Computed values

1. Cu3ZnGa2 (space group P4/mmm), fixed Ir3ZnGa2 cell: r2SCAN density of states within about 0.2 eV of the Fermi energy 0.234 states/eV per atom
2. CsSbCl6 (space group R-3): PET-OMat-S (machine-learned potential) V/N 34.7 Å^3/atom
3. Cr3WSb8 (space group P422), -1.2% equibiaxial strain in (110): PET-OMat-S (machine-learned potential) wavenumber of the lowest-lying optical phonon at the Brillouin zone centre (negative if imaginary) 59.48 cm⁻¹
4. barium hexafluoroplumbate (space group R-3m): r2SCAN (remark: without LO-TO splitting) highest Γ-point phonon frequency 531 cm⁻¹
5. LiInSb (space group P-3m1): PET-MAD-S 1.6 (machine-learned potential) shear modulus (VRH average) 22.67 GPa, Hill Young's modulus EH 56.23 GPa, elastic stiffness constant C11 71.34 GPa, elastic stiffness constant C12 20.41 GPa, elastic stiffness constant C13 19.05 GPa, elastic stiffness constant C33 65.42 GPa
6. VFeCoSn (space group F-43m): LDA magnetic moment per atom 0.49 μB/atom
7. InGaAs2 (space group I-42d): r2SCAN+SOC V/N 25.4 Å^3/atom
8. YScIn2N4 (space group Pmm2), -2% strain applied along the [001] axis: MS1 strain energy 5.245 meV per atom, longitudinal stress in uniaxial tension (+) or compression (−) -6.022 GPa
9. Ag2Fe2SeTe3 (space group C2): r2SCAN (remark: not the ground state) V/N 28.4 Å^3/atom
10. β-tungsten monoboride, -1.2% strain applied along the [010] axis: HSE06 density of states within about 0.2 eV of the Fermi energy 0.313 states/eV per atom, average Fermi velocity 7.758 10⁵ m/s, strain energy 1.902 meV per atom, longitudinal stress in uniaxial tension (+) or compression (−) -5.419 GPa
11. MgHg2Zn3Se6 (space group P3m1): r2SCAN wavenumber of the lowest-lying optical phonon at the Brillouin zone centre (negative if imaginary) 18.10 cm⁻¹, orientation-averaged phonon thermal conductivity at 300 K 1.778 W/(m K), phonon thermal conductivity κph in the plane normal to c at 300 K 2.292 W/(m K), average lattice thermal conductivity of the isotopically pure crystal at 300 K 1.822 W/(m K)
12. CaPd7 (space group Fm-3m): HSE12 V/N 15.8 Å^3/atom